Simulation summary

At the r²SCAN+rVV10 level, an adatom of H on free-standing monolayer 1T-ZrSe2 (remark: depends on the cell's size; not checked against measurements) shows an E_form (neutral, from H2 gas) of 0.92 eV. At the ωB97M-V//ωB97X-D3(BJ) level, the gas-phase ion-pair formation e⁻ + GaMe(OMe)2 → GaMe(OMe)⁺ + OCH3⁻ + e⁻ (remark: not checked against measurements) shows an Eth (thermochemical, 0 K) of 8.90 eV. According to DFT (r2SCAN), an O atom (bonded to 2 In, 1 Ga and 1 Zn; 3.60 Å from the defect) at interstitial H (charge +1; as a hydroxyl; nearest metals Zn at 2.5 Å, Ga at 2.6 Å, Zn at 2.6 Å, In at 2.6 Å and In at 2.8 Å) in InGaZnO4 (amorphous, low density, 4.75 g/cm³) (remark: such values missed their lab check; a learned potential made the glass) has an oxygen-17 quadrupolar coupling C_Q of -2.00 MHz and a quadrupolar asymmetry parameter ηQ of 0.76. At the RPBE//rev-vdW-DF2 level, N2 on Al-terminated θ-CuAl2(001) (remark: the same calculation in rev-vdW-DF2 missed its lab check; the surface itself rearranges) shows a binding energy to the surface (negative if bound) of 0.28 eV and a formation energy w.r.t. NH3(g) + H2(g) of 1.89 eV. At the DFT-LDA level, Pca2_1 Hf0.5Zr0.5O2:(Y,Ge) with 6.25% Y and 3.12% Ge on the cation sublattice and 1.56% charge-compensating V_O on the O sublattice (fully relaxed, one Zr15Hf14Y2GeO63 special quasirandom structure (SQS), single-domain, x_1 along the long axis and x_3 along P, with P referenced to fluorite) (remark: not checked against measurements) shows a piezoelectric strain coefficient d31 of -0.7 pm/V, a piezoelectric strain coefficient d32 of -1.9 pm/V, a piezoelectric strain coefficient d15 of -0.2 pm/V and a piezoelectric strain coefficient d24 of 9.7 pm/V. At the r²SCAN+rVV10 level, Ti adatom on freestanding 1H-MoS2 (monolayer, ε = 4% biaxial tension) with one S vacancy on each side, nearest to each other (remark: this method missed its lab check) shows an Eb at the lowest-energy site, relative to the free atom (positive = bound) of 5.43 eV, an energy at the penetration transition state, referenced to the free atom of -3.49 eV, an adsorption energy at the most stable site relative to bulk Ti, negative if more stable than the bulk of -0.55 eV, a formation energy of the pass-through transition state, referenced to bulk Ti of 1.38 eV, a most favourable site energy, adatom on the perfect sheet taken as zero of -2.48 eV and an energy of the penetration transition state referenced to the adatom on the pristine sheet of -0.54 eV. At the RPBE on rescaled r²SCAN geometries level, a free-standing 1.7 nm thick (001) film of TiSi2 (Fddd, no. 70) (slab of 8 atomic planes plus an ordered array of 5.1 fluorine adatoms per nm² on the upper face, indexed with a shortest and c longest) (remark: not checked against measurements) shows a fluorine adsorption energy ΔE_ads per adatom (referenced to ½ F2, negative if favorable, without zero-point correction) of -4.28 eV. According to CCSD(T)//ωB97X-D3(BJ), the gas-phase dissociative ionization e⁻ + SiH3(SH) → SiH3 + SH⁺ + 2 e⁻ (remark: not checked against measurements) has an Eth (thermochemical, 0 K) of 14.04 eV.